Calculations on Cd1 Hg6 S5 Se1 Te1 (space group Cm, monoclinic) with LDA (remark: doubtful: it includes the strain energy of another functional's geometry) yield an energy of mixing from CdHg6SeTe6 and CdHg6SeS6 in the Imm2 structure of 6.674 meV/atom.